First-principles data

| crystal | system | method | remark | E_B(O 1s) − ⟨E_B(O 1s, defect-free film)⟩ [eV] |
|---|---|---|---|---|
| InGaZnO₄ in the amorphous state | O atom (neighbours Ga at 1.91 Å (which has 4 O), Zn at 2.09 Å (5 O), Zn at 2.12 Å (4 O), In at 2.17 Å (5 O); 2.63 Å from the defect) at an O vacancy holding one H (charge +1; as H on metal; the missing O was bonded to 2 In and 2 Zn; nearest metals In at 2.0 Å, Zn at 2.2 Å, Zn at 2.2 Å, In at 2.6 Å and Zn at 3.2 Å) | r2SCAN ΔSCF | not checked against measurements; a learned potential made the glass; without the cell's charged background, about 0.2 eV higher per unit of positive charge | 0.45 |